Computed values

* BeCd4Te5 [Imm2], neutral Te vacancy (next to 1 Be), 30-atom cell: r2SCAN meta-GGA largest shift of a host atom 0.816 Å
* LaAg2Si2 [I4/mmm], (100) surface, 6.4 Å film: SCAN+rVV10 work function 4.0 eV
* Ba2LuBiO6 [Fm-3m], neutral O vacancy, 30-atom cell, from the pure elements: MACE-MPA-0 (machine-learned potential) formation energy 2.4 eV
* VRhSb (vanadium rhodium antimonide) [F-43m, No. 216]: r2SCAN meta-GGA magnetic moment 0.3 μB per atom
* HfTa$_{2}$Nb$_{3}$C$_{6}$ (hafnium tantalum niobium carbide) [P3m1, No. 156], neutral Ta vacancy defect (site 2 of 2), simulation box of 48 atoms: TM density of states within about 0.4 eV of the Fermi level 0.305 states/eV per atom
* intermetallic Ta$_{2}$Nb$_{2}$Ru [I4/mmm, No. 139], (101) face, 9.4 Å thick layer: r2SCAN+SOC density of states within about 0.2 eV of the Fermi level 0.684 states/eV per atom
* Mg2Zn3Se3Te2 [Cm]: DFT-LDA theoretical widest gap near the Fermi level 1.182 eV, theoretical gap between filled and empty levels 1.182 eV
* Ca$_{2}$Zn$_{4}$GeSi$_{3}$ [C222, No. 21], In on the Si site (5-fold site), substitution level 1/9: r2SCAN+D3(BJ) substitution energy 0.5 eV
* Ba$_{3}$LaO$_{4}$ (barium lanthanum oxide) [C2/m, No. 12]: r2SCAN+D3(BJ)-ATM volume 20 Å³ per atom
* 2H-NbS$_{2}$, La on the Nb site, substitution level 1/8: DFT-LDA density of states within about 0.4 eV of the Fermi level 0.657 states/eV per atom
* LiNbO3-type ZnGeO$_{3}$, Te on the Zn site, substitution level 1/8: DFT (PBEsol) (remark: doubtful: two programs disagree under PBEsol) substitution energy 4.8 eV
* HgPtCl6 [C2/m], sheet, 3 layers: HSE06+D3 ionization energy 7.7 eV
* B1 NpS: rMS-RPBEl density of states within about 0.4 eV of the Fermi level 2.808 states/eV per atom, spin polarisation near the Fermi level 80.75 %, largest spin moment on one atom 3.771 μB; vs measured: ordered moment 0.9 μB (for Np, 4.2 K)
* Ta$_{5}$C$_{2}$N$_{3}$ [Cm, No. 8], neutral Ta vacancy defect (site 1 of 5), 30-atom supercell, elemental reference states: PET-OMAD-S (machine-learned potential) formation energy 4.7 eV
* Fe2CoNi3 [Cmmm], (100) surface, 5.2 Å film: DFT (PBEsol) largest spin moment on one atom 3.028 μB
* Ag7Cu2 [C2/m]: r2SCAN+D3(BJ)-ATM density of states within about 0.4 eV of the Fermi level 0.270 states/eV per atom
* U$_{2}$AsN$_{2}$ [P-3m1, No. 164], (11-20) face, 3.8 Å thick layer: r2SCAN meta-GGA magnetic moment 0.6 μB per atom
* intermetallic V$_{5}$MnFe$_{4}$ [P4/mmm, No. 123]: WC magnetic moment 0.3 μB per atom
* Hf4VC5 [I4/mmm], (110) surface, 9.1 Å film: PET-MAD-S 1.6 (machine-learned potential) surface energy 1.6 J/m²
* NaZr$_{2}$TiF$_{11}$ (sodium zirconium titanium fluoride) [C2/m, No. 12], neutral interstitial O, 30-atom supercell, elemental reference states: DFT (PBEsol) formation energy -5.1 eV
* intermetallic Ta$_{3}$TiCo$_{12}$ [Immm, No. 71]: r2SCAN meta-GGA (remark: doubtful) density of states within about 0.4 eV of the Fermi level 0.832 states/eV per atom, spin polarisation near the Fermi level -66.70 %, largest spin moment on one atom 1.378 μB, energy of mixing from TiCo3 and TaCo3 in the I4/mmm structure 2.296 meV/atom
* Pb3STeSe [C2]: PET-MAD-S 1.6 (machine-learned potential) energy of mixing from Pb3SSe2 and Pb3STe2 in the C2/m structure 11.73 meV/atom
* PbCd$_{7}$S$_{8}$ (lead cadmium sulfide) [Amm2, No. 38]: SevenNet-l3i5 (machine-learned potential) formation energy -0.6 eV per atom
* IrSiTe [P2$_{1}$/c, No. 14], (100) face, 5.8 Å thick layer: HSE06 hybrid DFT electron affinity 5.1 eV
* CuSnSb (copper tin antimonide) [F-43m, No. 216], (110) face, 6.9 Å thick layer: DFT (PBEsol) theoretical band gap 0.0 eV
* NiAgCu2In2 [P3m1], (11-20) surface, 6.6 Å film: optPBE-vdW (remark: doubtful: it includes the strain energy of another functional's geometry) surface energy 0.9 J/m²
* CaYNi$_{4}$Si$_{4}$ (calcium yttrium nickel silicide) [Cmmm, No. 65]: HLE17 density of states within about 0.4 eV of the Fermi level 0.565 states/eV per atom
* Cs$_{4}$Ti$_{3}$S$_{14}$ (cesium titanium sulfide) [C2/c, No. 15], Nb on the Ti site (8-fold site), substitution level 1/6: r2SCAN meta-GGA lattice constant a 21.64 Å, lattice constant b 8.542 Å, lattice constant c 13.98 Å, mean distance from the doped site to its 8 nearest neighbours 2.566 Å, change in volume per atom 0.258 %
* Sc$_{3}$Sb$_{2}$Te, film, in (010) orientation,, roughly 12 Å in thickness, corresponding to a {110} face of the cubic parent: HSE03 density of states within about 0.2 eV of the Fermi level 0.534 states/eV per atom
* ZrNbSe$_{2}$Te$_{2}$ [P2/m, No. 10], neutral Te vacancy defect, simulation box of 24 atoms: DFT-LDA density of states within about 0.4 eV of the Fermi level 0.554 states/eV per atom
* intermetallic Ti$_{2}$PtPdGa$_{2}$ [P-6m2, No. 187], Pb on the Ga site (next to 3 Pd, 2 Pt and 6 Ti), substitution level 1/12: HSE06 hybrid DFT density of states within about 0.4 eV of the Fermi level 0.468 states/eV per atom
* Mn$_{2}$AuC (manganese gold carbide) [R-3m, No. 166], (11-20) face, 8.6 Å thick layer: HSE06 hybrid DFT magnetic moment 1.6 μB per atom